Simulation summary

rhombohedral ScZnAlO<sub>4</sub> (R3m)
functional: rigid-ion Morse (force field)
remark: without LO-TO splitting
highest zone-center phonon: 795 cm-1

Al3V3N8 (P-6)
functional: PET-OMat-S (machine-learned potential)
elastic constant C44: 38.64 GPa
Poisson's ratio (Hill average): 0.373
longitudinal speed of sound in a polycrystal: 8.280 km/s
transverse speed of sound in a polycrystal: 3.724 km/s
elastic Debye temperature: 537.3 K

trigonal GeSiCSn (P3m1), +2.4% equibiaxial strain in (0001)
functional: PBE
energy relative to the unstrained cell: 14.15 meV/atom
mean in-plane stress, positive in tension: 4.727 GPa

Cd3SSe2 (P-3m1)
functional: PBEsol
remark: doubtful
density of states within about 0.2 eV of the Fermi level: 0.157 states/eV per atom

CuAu-I ordered InGaAs2 (P-4m2), +1.5% uniaxial strain along [110]
functional: PBE+D3(BJ)
volume: 26 Å³/atom

trigonal Cd<sub>3</sub>BeSe<sub>2</sub>Te<sub>2</sub> (P3m1)
functional: SevenNet-l3i5+D3(BJ) (machine-learned potential)
elastic constant C44: 11.01 GPa
Poisson's ratio (Hill average): 0.375
longitudinal speed of sound in a polycrystal: 3.413 km/s
transverse speed of sound in a polycrystal: 1.527 km/s
elastic Debye temperature: 168.0 K

cubic RuNiSi (F-43m)
functional: SevenNet-l3i5 (machine-learned potential)
shear modulus (Hill average): 10.84 GPa
Young's modulus (Hill average): 32.17 GPa
elastic constant C11: 346.4 GPa
elastic constant C12: 311.2 GPa
elastic constant C44: 7.75 GPa

trigonal MoVTe<sub>2</sub>Se<sub>2</sub> (P3m1), +1% equibiaxial strain in (0001)
functional: LDA
magnetic moment: 0.1 μB/atom

GeSc2S2Te2 (R3m)
functional: r2SCAN
density of states within about 0.2 eV of the Fermi level: 0.695 states/eV per atom

rhombohedral Sb<sub>4</sub>Te<sub>2</sub>Se (R-3m)
functional: PET-MAD-S 1.6 (machine-learned potential)
remark: doubtful: it relaxed to a cell whose proportions differ from the given one's by over 8%
bulk modulus: 21 GPa

rhombohedral KYF<sub>4</sub> (R-3m)
functional: PBE
remark: doubtful: it includes the strain energy of another functional's geometry
formation energy: -3.7 eV/atom

monoclinic Rb<sub>2</sub>Se<sub>3</sub> (Cc), at the lattice parameters of K<sub>2</sub>Se<sub>3</sub>
functional: HSE06@PBE
computed smallest direct gap: 1.356 eV